Calculated properties

Formula & Space group & Functional & Result & lab value \\
\hline
Y3TcO7 & Amm2 & HSE06 & calculated minimum vertical gap between the valence and conduction bands 1.91 eV & - \\
rocksalt lithium bromide & Fm-3m & HSE06 & calculated minimum vertical gap between the valence and conduction bands 6.31 eV; calculated band-gap energy (incl. SOC) 6.13 eV & band gap 7.6 eV (NaCl structure), band gap 7.6 eV (rock salt, mostly low-temperature values) \\
monoclinic Rb$_{2}$Lu$_{4}$Cu$_{4}$S$_{9}$ & C2/m & r2SCANh & calculated minimum vertical gap between the valence and conduction bands 2.08 eV; calculated band-gap energy (incl. SOC) 1.90 eV; mass per unit volume 5.90 g/cc; formation energy with respect to competing phases -1 meV/atom & - \\
monoclinic NaSrPS$_{4}$ & P2$_{1}$/m & HSE06 & calculated minimum vertical gap between the valence and conduction bands 3.49 eV & - \\
triclinic CdGe$_{2}$O$_{5}$ & P-1 & HSE06 & calculated minimum vertical gap between the valence and conduction bands 3.86 eV & - \\
rhombohedral SrCd(CO$_{3}$)$_{2}$ & R-3 & HSE06 & calculated minimum vertical gap between the valence and conduction bands 6.10 eV & - \\
trigonal BaCa$_{2}$P$_{2}$ & P-3m1 & HSE06 & calculated minimum vertical gap between the valence and conduction bands 2.26 eV & - \\
orthorhombic NbV$_{3}$O$_{8}$ & Cmmm & HSE06 & calculated minimum vertical gap between the valence and conduction bands 1.59 eV; mass per unit volume 5.02 g/cc; formation energy with respect to competing phases 36 meV/atom & - \\